Simulation summary

formula, space group, functional, result
PS2Y4, #12, r²SCAN, states at the Fermi level per eV per atom of its element (Y 4d) 0.63; states at the Fermi level per eV per atom of its element (P 3p) 0.10; states at the Fermi level per eV per atom of its element (S 3p) 0.050
MnMo5Ta6, #71, r²SCAN, states at the Fermi level per eV per atom of its element (Ta 5d) 0.43; states at the Fermi level per eV per atom of its element (Mo 4d) 0.51; states at the Fermi level per eV per atom of its element (Mn 3d) 1.14
Al3CeNi2, #191, r²SCAN, states at the Fermi level per eV per atom of its element (Ce 5d) 0.53; states at the Fermi level per eV per atom of its element (Ce 4f) 1.61; states at the Fermi level per eV per atom of its element (Ni 3d) 0.38; states at the Fermi level per eV per atom of its element (Al 3p) 0.28
CePaRb2Te4, #10, r²SCAN+rVV10, states at the Fermi level per eV per atom of its element (Ce 5d) 0.26; states at the Fermi level per eV per atom of its element (Ce 4f) 0.55; states at the Fermi level per eV per atom of its element (Pa 6d) 0.54; states at the Fermi level per eV per atom of its element (Pa 5f) 0.69; states at the Fermi level per eV per atom of its element (Te 5s) 0.002; states at the Fermi level per eV per atom of its element (Te 5p) 0.028
U2SbO2, I4/mmm, r²SCAN, states at the Fermi level per eV per atom of its element (U 6d) 0.13; states at the Fermi level per eV per atom of its element (U 5f) 1.52; states at the Fermi level per eV per atom of its element (Sb 5s) 0.003; states at the Fermi level per eV per atom of its element (Sb 5p) 0.17; states at the Fermi level per eV per atom of its element (O 2p) 0.064
Ir9La2Y, #166, r²SCAN, states at the Fermi level per eV per atom of its element (La 5d) 0.27; states at the Fermi level per eV per atom of its element (La 4f) 0.054; states at the Fermi level per eV per atom of its element (Y 4d) 0.37; states at the Fermi level per eV per atom of its element (Ir 5d) 0.86
B2Fe6Mn, #71, r²SCAN, states at the Fermi level per eV per atom of its element (Mn 3d) 0.47; states at the Fermi level per eV per atom of its element (Fe 3d) 0.56; states at the Fermi level per eV per atom of its element (B 2p) 0.15
Al4PdRh5, #123, r²SCAN, states at the Fermi level per eV per atom of its element (Rh 4d) 0.62; states at the Fermi level per eV per atom of its element (Pd 4d) 1.03; states at the Fermi level per eV per atom of its element (Al 3p) 0.092
Ti3Pd12Zn, P4/mmm, r²SCAN, states at the Fermi level per eV per atom of its element (Ti 3d) 0.43; states at the Fermi level per eV per atom of its element (Pd 4d) 0.37; states at the Fermi level per eV per atom of its element (Zn 3d) 0.015
Fe2PdV, #123, r²SCAN, states at the Fermi level per eV per atom of its element (V 3d) 0.59; states at the Fermi level per eV per atom of its element (Fe 3d) 0.63; states at the Fermi level per eV per atom of its element (Pd 4d) 0.14
GaSm3, #221, r²SCAN, states at the Fermi level per eV per atom of its element (Sm 5d) 1.33; states at the Fermi level per eV per atom of its element (Ga 4s) 0.006; states at the Fermi level per eV per atom of its element (Ga 4p) 0.28
B2Fe2Nb, #139, r²SCAN, states at the Fermi level per eV per atom of its element (Nb 4d) 0.54; states at the Fermi level per eV per atom of its element (Fe 3d) 0.55; states at the Fermi level per eV per atom of its element (B 2p) 0.12
Gd2Pt3InGa4, Cmc21, r²SCAN, states at the Fermi level per eV per atom of its element (Ga 4p) 0.37
BIrTa, #51, r²SCAN, states at the Fermi level per eV per atom of its element (Ta 5d) 0.52; states at the Fermi level per eV per atom of its element (Ir 5d) 0.31; states at the Fermi level per eV per atom of its element (B 2p) 0.11
Ir6VW5, #71, r²SCAN, states at the Fermi level per eV per atom of its element (V 3d) 0.96; states at the Fermi level per eV per atom of its element (W 5d) 0.54; states at the Fermi level per eV per atom of its element (Ir 5d) 0.31
Hf3Rh2CuAl3, P-62m, r²SCAN, states at the Fermi level per eV per atom of its element (Hf 5d) 0.31; states at the Fermi level per eV per atom of its element (Rh 4d) 0.28; states at the Fermi level per eV per atom of its element (Cu 3d) 0.045; states at the Fermi level per eV per atom of its element (Al 3p) 0.12